Computed values

According to HSE06 on r2SCAN+rVV10 geometries, Pca2₁ ZrO2 with an uncompensated oxygen-vacancy concentration of 1.56% of the O sublattice (clamped to the polar phase's (001) plane at +2% biaxial strain, in its own lowest orientation, Zr32O63 cell) (remark: not checked against measurements) has a highest occupied electronic level measured from that of the polar Pca2_1 film, with energies lined up at the anions of -0.03 eV and a conduction-band-minimum shift from the polar Pca21 film's value, anion-aligned of -0.02 eV.
At the HSE06 on r2SCAN+rVV10 geometries level, tetragonal (P42/nmc) Hf0.5Zr0.5O2 with Zn on 3.12% of the cation sites and compensating vacancies on 1.56% of the O sites (clamped to the polar phase's (111) plane at 0% biaxial strain, in its own lowest orientation, one quasi-random Zr16Hf15ZnO63 cell) (remark: not checked against measurements) shows a highest occupied electronic level measured from that of the polar Pca2_1 film, with energies lined up at the anions of -0.18 eV and a conduction-band-minimum shift from the polar Pca21 film's value, anion-aligned of 0.39 eV.
At the HSE06 on r2SCAN+rVV10 geometries level, P42/nmc-phase ZrO2 whose cation sites are 3.12% Be and whose O sites are 1.56% vacant, the vacancies compensating the dopant (clamped to the polar phase's (111) plane at +2% biaxial strain, in its own lowest orientation, one quasi-random Zr31BeO63 cell) (remark: not checked against measurements; the tetragonal cell is distorted, and is tetragonal only on average) shows a highest occupied electronic level measured from that of the polar Pca2_1 film, with energies lined up at the anions of -0.13 eV and a conduction-band-minimum shift from the polar Pca21 film's value, anion-aligned of 0.13 eV.
According to HSE06 on r2SCAN+rVV10 geometries, polar orthorhombic (Pca21) HfO2 with Gd on 6.25% of the cation sites and compensating vacancies on 1.56% of the O sites (clamped to the polar phase's (111) plane at +2% biaxial strain, in its own lowest orientation, one quasi-random Hf30Gd2O63 cell) (remark: not checked against measurements; 4f levels left out) has a highest occupied electronic level measured from that of the polar Pca2_1 film, with energies lined up at the anions of 0.00 eV and a conduction-band-minimum shift from the polar Pca21 film's value, anion-aligned of 0.00 eV.
At the HSE06 on r2SCAN+rVV10 geometries level, monoclinic (P21/c) Hf0.5Zr0.5O2 with Be on 3.12% of the cation sites and compensating vacancies on 1.56% of the O sites (clamped to the polar phase's (111) plane at -2% biaxial strain, in its own lowest orientation, one quasi-random Zr16Hf15BeO63 cell) (remark: not checked against measurements; the monoclinic phase is strongly distorted) shows a highest occupied electronic level measured from that of the polar Pca2_1 film, with energies lined up at the anions of -0.05 eV and a conduction-band-minimum shift from the polar Pca21 film's value, anion-aligned of 0.10 eV.
According to HSE06 on r2SCAN+rVV10 geometries, tetragonal (P42/nmc) HfO2 with In on 6.25% of the cation sites and compensating vacancies on 1.56% of the O sites (clamped to the polar phase's (111) plane at -2% biaxial strain, in its own lowest orientation, one quasi-random Hf30In2O63 cell) (remark: not checked against measurements; the tetragonal cell is distorted, and is tetragonal only on average) has a highest occupied electronic level measured from that of the polar Pca2_1 film, with energies lined up at the anions of -0.11 eV and a conduction-band-minimum shift from the polar Pca21 film's value, anion-aligned of 0.31 eV.